[r²SCAN] orthorhombic SnRu6Hf5 (space group Immm), recoil-free γ-ray resonance absorption by ruthenium-99: site-averaged isomer shift δIS (rel. to Ru metal) = -0.24 mm/s
[r²SCAN] hexagonal Ru6MgAs4 (space group P-6m2), recoil-free γ-ray resonance absorption by ruthenium-99: site-averaged isomer shift δIS (rel. to Ru metal) = -0.58 mm/s
[r²SCAN] La3Fe2Ru4 (space group P-1), 99Ru Mössbauer spectrum: site-averaged isomer shift δIS (rel. to Ru metal) = 0.02 mm/s
[r²SCAN] orthorhombic Ru6Nb5Ta (space group Cmmm), recoil-free γ-ray resonance absorption by ruthenium-99: site-averaged isomer shift δIS (rel. to Ru metal) = 0.03 mm/s
[r²SCAN] orthorhombic CuRu5Sc6 (space group Immm), recoil-free γ-ray resonance absorption by ruthenium-99: site-averaged isomer shift δIS (rel. to Ru metal) = -0.10 mm/s
[r²SCAN] Sc5CoRu4 (space group P4/mmm), 99Ru Mössbauer spectrum: site-averaged isomer shift δIS (rel. to Ru metal) = -0.11 mm/s
[r²SCAN] tetragonal Ru5MgY2B2 (space group P4/mbm), recoil-free γ-ray resonance absorption by ruthenium-99: site-averaged isomer shift δIS (rel. to Ru metal) = -0.26 mm/s
[r²SCAN] rhombohedral Ga3Ru6Mn6Ge (space group R-3m), recoil-free γ-ray resonance absorption by ruthenium-99: site-averaged isomer shift δIS (rel. to Ru metal) = -0.42 mm/s
[r²SCAN] monoclinic Ru3SrO9 (space group P2_1/m), recoil-free γ-ray resonance absorption by ruthenium-99: site-averaged isomer shift δIS (rel. to Ru metal) = 0.11 mm/s
[r²SCAN] hexagonal Ru4NiP3 (space group P6_3mc), recoil-free γ-ray resonance absorption by ruthenium-99: site-averaged isomer shift δIS (rel. to Ru metal) = -0.48 mm/s
[r²SCAN] orthorhombic Pt3Ru3Ta2 (space group Pmmm), recoil-free γ-ray resonance absorption by ruthenium-99: site-averaged isomer shift δIS (rel. to Ru metal) = -0.17 mm/s
[r²SCAN] orthorhombic Ru4Mn3V (space group Pmmm), recoil-free γ-ray resonance absorption by ruthenium-99: site-averaged isomer shift δIS (rel. to Ru metal) = -0.07 mm/s
[r²SCAN] FeRu4Ga3 (space group P4/mmm), 99Ru Mössbauer spectrum: site-averaged isomer shift δIS (rel. to Ru metal) = -0.47 mm/s
[r²SCAN] orthorhombic Ru10Nb3Y3B4 (space group Amm2), recoil-free γ-ray resonance absorption by ruthenium-99: site-averaged isomer shift δIS (rel. to Ru metal) = -0.15 mm/s
[r²SCAN] Y6Ni2Ru (space group Immm), 99Ru Mössbauer spectrum: site-averaged isomer shift δIS (rel. to Ru metal) = -0.05 mm/s
[r²SCAN] tetragonal Ru3TaSi2 (space group P4/mmm), recoil-free γ-ray resonance absorption by ruthenium-99: site-averaged isomer shift δIS (rel. to Ru metal) = -0.30 mm/s
[r2SCAN+rVV10] monoclinic RuAgTl2Cl6 (space group C2/m), recoil-free γ-ray resonance absorption by ruthenium-99: site-averaged isomer shift δIS (rel. to Ru metal) = -0.66 mm/s
[r²SCAN] Ta6Ru5Pt (space group Immm), 99Ru Mössbauer spectrum: site-averaged isomer shift δIS (rel. to Ru metal) = 0.02 mm/s
[r²SCAN] monoclinic Pt3Ru4Ni2 (space group C2/m), recoil-free γ-ray resonance absorption by ruthenium-99: site-averaged isomer shift δIS (rel. to Ru metal) = -0.08 mm/s
[r²SCAN] tetragonal Ru3Ti2Hf (space group P4/mmm), recoil-free γ-ray resonance absorption by ruthenium-99: site-averaged isomer shift δIS (rel. to Ru metal) = -0.01 mm/s
[r²SCAN] orthorhombic Ru6NiV5 (space group Immm), recoil-free γ-ray resonance absorption by ruthenium-99: site-averaged isomer shift δIS (rel. to Ru metal) = 0.04 mm/s
[r²SCAN] hexagonal RuZrY (space group P-62m), recoil-free γ-ray resonance absorption by ruthenium-99: site-averaged isomer shift δIS (rel. to Ru metal) = 0.23 mm/s
[r²SCAN] tetragonal GaRu5W2B2 (space group P4/mbm), recoil-free γ-ray resonance absorption by ruthenium-99: site-averaged isomer shift δIS (rel. to Ru metal) = -0.22 mm/s
[r²SCAN] orthorhombic Ru4CrHf5 (space group Pmma), recoil-free γ-ray resonance absorption by ruthenium-99: site-averaged isomer shift δIS (rel. to Ru metal) = -0.09 mm/s